Calculated properties

## Mg5Rh6Sb (Immm)
r²SCAN results
Rh 4d orbital occupancy per atom: 8.8
rhodium 4d band centre (filled states only, Fermi level at zero): -2.08 eV
Sb 5s orbital occupancy per atom: 1.5
antimony 5s band centre (filled states only, Fermi level at zero): -10.69 eV
Sb 5p orbital occupancy per atom: 3.4
antimony 5p band centre (filled states only, Fermi level at zero): -4.74 eV

## Al2 Sc1 (Cmmm, No. 65)
r²SCAN results
Sc 3d orbital occupancy per atom: 2.1
scandium 3d band centre (filled states only, Fermi level at zero): -1.69 eV
Al 3p orbital occupancy per atom: 2.2
aluminum 3p band centre (filled states only, Fermi level at zero): -3.06 eV

## B2 Ce3 N4 (Immm, No. 71)
r²SCAN results
N 2p orbital occupancy per atom: 3.9
nitrogen 2p band centre (filled states only, Fermi level at zero): -4.27 eV

## Sr6SbSe4 (Cmcm)
r²SCAN+rVV10 results
Sb 5s orbital occupancy per atom: 1.8
antimony 5s band centre (filled states only, Fermi level at zero): -9.11 eV
Sb 5p orbital occupancy per atom: 5.0
antimony 5p band centre (filled states only, Fermi level at zero): -2.23 eV
Se 4p orbital occupancy per atom: 5.4
selenium 4p band centre (filled states only, Fermi level at zero): -3.96 eV

## Cs1 O3 Rb1 Zr1 (C2/c, No. 15)
r²SCAN results
O 2p orbital occupancy per atom: 5.1
oxygen 2p band centre (filled states only, valence band top at zero): -1.20 eV

## H1 I1 S1 Th1 (R3m, No. 160)
r²SCAN+rVV10 results
Th 6d orbital occupancy per atom: 2.4
Th 5f orbital occupancy per atom: 0.6
thorium 5f band centre (filled states only, valence band top at zero): -0.94 eV
H 1s orbital occupancy per atom: 1.1
hydrogen 1s band centre (filled states only, valence band top at zero): -2.42 eV
S 3p orbital occupancy per atom: 4.6

## Au1 Cu1 Ga1 Ti1 (F-43m, No. 216)
r²SCAN results
Ga 4s orbital occupancy per atom: 1.4
gallium 4s band centre (filled states only, Fermi level at zero): -7.04 eV
Ga 4p orbital occupancy per atom: 2.7
gallium 4p band centre (filled states only, Fermi level at zero): -3.70 eV

## Au2 Ru1 Y8 (C2/m, No. 12)
r²SCAN results
Y 4d orbital occupancy per atom: 2.1
yttrium 4d band centre (filled states only, Fermi level at zero): -1.40 eV
Ru 4d orbital occupancy per atom: 7.5
ruthenium 4d band centre (filled states only, Fermi level at zero): -1.91 eV
Au 5d orbital occupancy per atom: 9.5
gold 5d band centre (filled states only, Fermi level at zero): -5.00 eV

## Ag1 Pd6 Sb1 (P4/mmm, No. 123)
r²SCAN results
Sb 5p orbital occupancy per atom: 3.0
antimony 5p band centre (filled states only, Fermi level at zero): -4.89 eV

## B2 C2 Ra1 (I4/mcm, No. 140)
r²SCAN results
B 2p orbital occupancy per atom: 2.4
C 2p orbital occupancy per atom: 3.6
carbon 2p band centre (filled states only, valence band top at zero): -3.27 eV

## C10H12IN5O3 (P21, No. 4)
r²SCAN+rVV10 results
N 2p orbital occupancy per atom: 3.5
nitrogen 2p band centre (filled states only, valence band top at zero): -4.57 eV
I 5p orbital occupancy per atom: 4.8
iodine 5p band centre (filled states only, valence band top at zero): -1.81 eV

## Co4 In1 Y1 (F-43m, No. 216)
r²SCAN results
In 5p orbital occupancy per atom: 2.6
indium 5p band centre (filled states only, Fermi level at zero): -3.22 eV

## Cu1 La2 Pt2 (C2/m, No. 12)
r²SCAN results
La 5d orbital occupancy per atom: 2.1
lanthanum 5d band centre (filled states only, Fermi level at zero): -2.73 eV
La 4f orbital occupancy per atom: 0.2
lanthanum 4f band centre (filled states only, Fermi level at zero): -2.44 eV
Pt 5d orbital occupancy per atom: 9.0
platinum 5d band centre (filled states only, Fermi level at zero): -3.33 eV

## Rb2Pb2AsP (P3m1)
r²SCAN+rVV10 results
Rb 4p orbital occupancy per atom: 6.0
rubidium 4p band centre (filled states only, valence band top at zero): -12.11 eV
Pb 6s orbital occupancy per atom: 1.7
lead 6s band centre (filled states only, valence band top at zero): -8.11 eV
Pb 6p orbital occupancy per atom: 2.3
As 4s orbital occupancy per atom: 1.7

## Co2 Fe2 Ga1 In1 Ti2 (P-4m2, No. 115)
r²SCAN results
Ti 3d orbital occupancy per atom: 3.0
titanium 3d band centre (filled states only, Fermi level at zero): -1.81 eV
Fe 3d orbital occupancy per atom: 6.9
iron 3d band centre (filled states only, Fermi level at zero): -1.92 eV
Co 3d orbital occupancy per atom: 7.9
cobalt 3d band centre (filled states only, Fermi level at zero): -2.01 eV

## Ge4 Ta1 V1 (C2/m, No. 12)
r²SCAN results
Ge 4p orbital occupancy per atom: 2.7
germanium 4p band centre (filled states only, Fermi level at zero): -3.75 eV

## Rb4CaBr6 (R-3c)
r²SCAN+rVV10 results
Rb 4p orbital occupancy per atom: 6.0
rubidium 4p band centre (filled states only, valence band top at zero): -8.93 eV
Br 4p orbital occupancy per atom: 5.8
bromine 4p band centre (filled states only, valence band top at zero): -0.75 eV

## Sc4Zr2In3N3 (C2/c)
r²SCAN results
Sc 3d orbital occupancy per atom: 1.7
scandium 3d band centre (filled states only, Fermi level at zero): -2.20 eV
Zr 4d orbital occupancy per atom: 2.7
zirconium 4d band centre (filled states only, Fermi level at zero): -2.42 eV
In 5s orbital occupancy per atom: 1.2
indium 5s band centre (filled states only, Fermi level at zero): -5.23 eV

## Au5 In1 La1 (P4/nmm, No. 129)
r²SCAN results
In 5s orbital occupancy per atom: 1.3
indium 5s band centre (filled states only, Fermi level at zero): -6.31 eV
In 5p orbital occupancy per atom: 2.4
indium 5p band centre (filled states only, Fermi level at zero): -4.01 eV

## Fe2 Sc6 Si1 (Immm, No. 71)
r²SCAN results
Sc 3d orbital occupancy per atom: 1.9
scandium 3d band centre (filled states only, Fermi level at zero): -1.44 eV
Fe 3d orbital occupancy per atom: 6.9
iron 3d band centre (filled states only, Fermi level at zero): -2.24 eV
Si 3p orbital occupancy per atom: 3.5
silicon 3p band centre (filled states only, Fermi level at zero): -2.59 eV

## RbCON4H (P-1)
r²SCAN results
N 2p orbital occupancy per atom: 3.4
nitrogen 2p band centre (filled states only, valence band top at zero): -4.72 eV
H 1s orbital occupancy per atom: 0.5
hydrogen 1s band centre (filled states only, valence band top at zero): -8.96 eV

## KAgZnCl4 (P21/m)
r²SCAN+rVV10 results
Cl 3p orbital occupancy per atom: 5.7
chlorine 3p band centre (filled states only, valence band top at zero): -2.20 eV

## Ca1 O1 Sb2 Ti2 (P4/mmm, No. 123)
r²SCAN results
O 2p orbital occupancy per atom: 4.9
oxygen 2p band centre (filled states only, Fermi level at zero): -6.34 eV

## CdC10N2H8I2 (Cmmm, No. 65)
r²SCAN+rVV10 results
C 2p orbital occupancy per atom: 2.6
carbon 2p band centre (filled states only, valence band top at zero): -5.34 eV
I 5p orbital occupancy per atom: 5.6
iodine 5p band centre (filled states only, valence band top at zero): -1.17 eV

## Cu5 Ga1 Ge1 (Cmcm, No. 63)
r²SCAN results
Ge 4s orbital occupancy per atom: 1.5
germanium 4s band centre (filled states only, Fermi level at zero): -9.02 eV
Ge 4p orbital occupancy per atom: 3.3
germanium 4p band centre (filled states only, Fermi level at zero): -3.87 eV

## La1 Rh6 Sn4 (P-6m2, No. 187)
r²SCAN results
Sn 5s orbital occupancy per atom: 1.3
tin 5s band centre (filled states only, Fermi level at zero): -8.03 eV
Sn 5p orbital occupancy per atom: 2.5
tin 5p band centre (filled states only, Fermi level at zero): -3.52 eV

## Cs3Nb2Br9 (P63/mmc)
r²SCAN+rVV10 results
Cs 5p orbital occupancy per atom: 6.0
cesium 5p band centre (filled states only, valence band top at zero): -8.38 eV
Nb 4d orbital occupancy per atom: 3.9
Br 4p orbital occupancy per atom: 5.4
bromine 4p band centre (filled states only, valence band top at zero): -3.36 eV

## C14H12F2N6O2S (P-1, No. 2)
r²SCAN+rVV10 results
C 2p orbital occupancy per atom: 2.6
carbon 2p band centre (filled states only, valence band top at zero): -4.98 eV
H 1s orbital occupancy per atom: 0.6
hydrogen 1s band centre (filled states only, valence band top at zero): -5.49 eV
O 2p orbital occupancy per atom: 4.8
oxygen 2p band centre (filled states only, valence band top at zero): -3.64 eV

## Cu2 O24 P6 Te1 Ti3 (R3, No. 146)
r²SCAN results
Te 5s orbital occupancy per atom: 1.7
tellurium 5s band centre (filled states only, valence band top at zero): -9.88 eV
Te 5p orbital occupancy per atom: 1.6
tellurium 5p band centre (filled states only, valence band top at zero): -8.70 eV
O 2p orbital occupancy per atom: 5.0
oxygen 2p band centre (filled states only, valence band top at zero): -5.48 eV

## ErAl3 (Pm-3m)
r²SCAN results
Er 5d orbital occupancy per atom: 2.8
erbium 5d band centre (filled states only, Fermi level at zero): -2.58 eV
Al 3p orbital occupancy per atom: 2.0
aluminum 3p band centre (filled states only, Fermi level at zero): -3.36 eV

## Pt8Te (I4/mmm)
r²SCAN results
Pt 5d orbital occupancy per atom: 9.0
platinum 5d band centre (filled states only, Fermi level at zero): -3.27 eV
Te 5s orbital occupancy per atom: 1.9
tellurium 5s band centre (filled states only, Fermi level at zero): -12.43 eV
Te 5p orbital occupancy per atom: 3.6
tellurium 5p band centre (filled states only, Fermi level at zero): -6.41 eV

## ZnVTeO6 (C2/c)
r²SCAN results
Zn 3d orbital occupancy per atom: 9.9
zinc 3d band centre (filled states only, valence band top at zero): -5.61 eV
V 3d orbital occupancy per atom: 2.9
vanadium 3d band centre (filled states only, valence band top at zero): -3.58 eV
Te 5s orbital occupancy per atom: 0.7
tellurium 5s band centre (filled states only, valence band top at zero): -10.82 eV